We ran r2SCAN meta-GGA on an O atom (neighbours Zn at 1.84 Å (which has 4 O), In at 2.09 Å (5 O), In at 2.14 Å (5 O); 2.79 Å from the defect) at an O vacancy (charge +2; the missing O was bonded to 1 Ga and 3 Zn; nearest metals Zn at 1.8 Å, Ga at 2.0 Å, Zn at 2.8 Å, Zn at 2.8 Å and In at 3.5 Å) in reduced-density amorphous InGaZnO4 (ρ = 5.24 g cm⁻³) (remark: not checked against measurements; a learned potential made the glass; includes a lasting rearrangement of the glass; without the cell's charged background, about 0.2 eV higher per unit of positive charge; with the core hole its sign may differ) and found that its O 1s binding energy shift without final-state effects, relative to the O average in the defect-free film is -0.16 eV and its defect-induced initial-state shift in the O 1s binding energy of the same atom is -0.34 eV.